Simulation summary

amorphous multicomponent oxide with In, Ga and Zn cations in a mole ratio of 1:4:1, Ga atom (neighbours O at 1.82, 1.86 and 1.94 Å; H at 1.56 Å; nearest metal Ga at 3.02 Å; 1.56 Å from the defect) at an O vacancy holding one H (charge +1; as H on metal; the missing O was bonded to 3 Ga; nearest metals Ga at 1.8 Å, Ga at 2.3 Å, Ga at 2.8 Å, Ga at 3.0 Å and Ga at 3.1 Å); DFT (r2SCAN) (remark: not checked against measurements; a learned potential made the glass; without the cell's charged background, about 0.2 eV higher per unit of positive charge; with the core hole its sign may differ); initial-state ΔBE(Ga 1s) vs. the Ga mean in the defect-free film: 0.19 eV; initial-state gallium 1s core-electron binding energy minus that of the same atom without the defect: -0.05 eV
reduced-density amorphous InGaZnO4 (ρ = 4.75 g cm⁻³), Ga atom (with a share of the trapped electrons; neighbours O at 1.84, 1.89 and 1.92 Å; nearest metal In at 2.62 Å; 3.68 Å from the defect) at interstitial H (charge -1; as a hydroxyl; nearest metals Ga at 2.4 Å, Zn at 2.5 Å, In at 2.5 Å, Zn at 3.0 Å and In at 3.0 Å); DFT (r2SCAN) (remark: not checked against measurements; a learned potential made the glass; it may ionize in a larger cell; metals trap two of the electrons, and in HSE06 such forms are almost never as stable as charge +1; without the cell's charged background, about 0.2 eV higher per unit of positive charge; with the core hole its sign may differ); initial-state ΔBE(Ga 1s) vs. the Ga mean in the defect-free film: -0.30 eV; initial-state gallium 1s core-electron binding energy minus that of the same atom without the defect: -0.64 eV
amorphous Ga-Zn-O with Ga:Zn = 1:1, Ga atom (bonded to 4 O; 1.76 Å from the defect) at an O vacancy (charge +2; the missing O was bonded to 2 Ga and 2 Zn; nearest metals Ga at 1.8 Å, Ga at 2.4 Å, Zn at 2.5 Å, Zn at 2.8 Å and Zn at 2.8 Å); DFT (r2SCAN) (remark: not checked against measurements; a learned potential made the glass; includes a lasting rearrangement of the glass; without the cell's charged background, about 0.2 eV higher per unit of positive charge; with the core hole its sign may differ); initial-state ΔBE(Ga 1s) vs. the Ga mean in the defect-free film: 0.27 eV; initial-state gallium 1s core-electron binding energy minus that of the same atom without the defect: 0.47 eV
amorphous In-Ga oxide (In:Ga = 1:1), Ga atom (bonded to 4 O; 3.16 Å from the defect) at interstitial H (charge +1; as a hydroxyl; nearest metals In at 2.6 Å, Ga at 2.8 Å, In at 2.8 Å, Ga at 3.0 Å and Ga at 3.0 Å); DFT (r2SCAN) (remark: not checked against measurements; a learned potential made the glass; without the cell's charged background, about 0.2 eV higher per unit of positive charge; with the core hole its sign may differ); initial-state ΔBE(Ga 1s) vs. the Ga mean in the defect-free film: -0.04 eV; initial-state gallium 1s core-electron binding energy minus that of the same atom without the defect: 0.06 eV
amorphous multicomponent oxide with In, Ga and Zn cations in a mole ratio of 2:1:1, Ga atom (bonded to 5 O; 2.44 Å from the defect) at an O vacancy holding two H (charge +2; as one H on metal and a hydroxyl; the missing O was bonded to 4 In; nearest metals In at 2.0 Å, In at 2.3 Å, In at 2.4 Å, In at 2.7 Å and In at 3.6 Å); DFT (r2SCAN) (remark: not checked against measurements; a learned potential made the glass; without the cell's charged background, about 0.2 eV higher per unit of positive charge; with the core hole its sign may differ); initial-state ΔBE(Ga 1s) vs. the Ga mean in the defect-free film: 0.24 eV; initial-state gallium 1s core-electron binding energy minus that of the same atom without the defect: 0.60 eV
amorphous multicomponent oxide with In, Ga and Zn cations in a mole ratio of 1:3:2, Ga atom (bonded to 5 O; 3.93 Å from the defect) at an O vacancy holding two H (charge 0; as two H on metals; the missing O was bonded to 2 In, 1 Ga and 1 Zn; nearest metals In at 1.6 Å, Ga at 1.8 Å, Zn at 2.7 Å, In at 3.3 Å and Ga at 3.8 Å); DFT (r2SCAN) (remark: not checked against measurements; a learned potential made the glass; the structure isn't a minimum in HSE06; includes a lasting rearrangement of the glass; with the core hole its sign may differ); initial-state ΔBE(Ga 1s) vs. the Ga mean in the defect-free film: -0.05 eV; initial-state gallium 1s core-electron binding energy minus that of the same atom without the defect: 0.15 eV
amorphous multicomponent oxide with In, Ga and Zn cations in a mole ratio of 1:2:1, Ga atom (bonded to 4 O; 3.58 Å from the defect) at an O vacancy (charge +2; the missing O was bonded to 1 In, 2 Ga and 1 Zn; nearest metals Ga at 2.4 Å, Zn at 2.5 Å, In at 2.5 Å, Ga at 2.8 Å and Ga at 3.6 Å); DFT (r2SCAN) (remark: not checked against measurements; a learned potential made the glass; without the cell's charged background, about 0.2 eV higher per unit of positive charge; with the core hole its sign may differ); initial-state ΔBE(Ga 1s) vs. the Ga mean in the defect-free film: -0.08 eV; initial-state gallium 1s core-electron binding energy minus that of the same atom without the defect: 0.03 eV
amorphous multicomponent oxide with In, Ga and Zn cations in a mole ratio of 4:2:3, Ga atom (bonded to 4 O; 3.78 Å from the defect) at an O vacancy (charge +2; the missing O was bonded to 2 In and 1 Ga; nearest metals In at 2.3 Å, In at 2.3 Å, Ga at 2.4 Å, Zn at 2.6 Å and Zn at 3.4 Å); DFT (r2SCAN) (remark: not checked against measurements; a learned potential made the glass; without the cell's charged background, about 0.2 eV higher per unit of positive charge; with the core hole its sign may differ); initial-state ΔBE(Ga 1s) vs. the Ga mean in the defect-free film: 0.14 eV; initial-state gallium 1s core-electron binding energy minus that of the same atom without the defect: -0.07 eV